Simulation summary

crystal; space group; case; functional; result; experiment
CdMgRb2F6; No. 225; -; r2SCAN; calculated lowest direct bandgap 5.992 eV; -
Zn4SeTe2S; No. 8; -; DSH; calculated lowest direct bandgap 2.128 eV; -
Ga4HgAs4S; No. 160; -; PBEsol+D3; calculated lowest direct bandgap 0.281 eV; -
Ag3K2CsC6; No. 12; -; HSE06; "calculated lowest direct bandgap 3.789 eV; reciprocal of the direction-averaged inverse hole effective mass 1.022 m₀"; -
Mg3Cd4Se7; R3m; on the lattice of Mg3Zn4Se7; HSE06; "calculated lowest direct bandgap 2.145 eV; reciprocal of the direction-averaged inverse hole effective mass 0.426 m₀"; -
Hg3SnSe4; No. 121; uniaxially strained by +2% along [100], zero transverse strain; MS-PBEl; calculated lowest direct bandgap 1.119 eV; -
SnMg2SiAs4; No. 82; -1% (100) biaxial strain; HSE06; "calculated lowest direct bandgap 1.953 eV; median photon energy hν for optical transitions 4.809 eV; strain energy per atom 1.363 meV atom⁻¹; average in-plane normal stress (+ tensile, − compressive) -0.858 GPa"; -
Hg3Cd5Se6Te2; No. 160; -; CAM-B3LYP; calculated lowest direct bandgap 2.346 eV; -
GeSb4Se7; No. 164; uniaxially strained by +1.5% along [1-100], zero transverse strain; HSE06; calculated lowest direct bandgap 0.401 eV; -
silver indium ditelluride; No. 122; at 1 GPa; HSE06; calculated lowest direct bandgap 1.040 eV; AgInTe2 (I-42d) at ambient pressure: smallest direct gap = 1.12 eV (300 K, absorption)
CH7P7O4; No. 7; -1% (100) biaxial strain; HISS; calculated lowest direct bandgap 2.714 eV; -
Sn2H4O2SSe; No. 7; -; DSH; calculated lowest direct bandgap 4.369 eV; -